DFT results

[DFT (r2SCAN)] Ni-doped Σ11(113)[11̄0] symmetric tilt grain boundary in bcc Mo, dopant on Mo site, 1.01 dopant atoms/nm²: d_min(Ni-Mo) = 2.42 angstrom, Bader partial charge on the Ni solute = -0.75 e, normal expansion relative to the clean grain boundary = -0.06 angstrom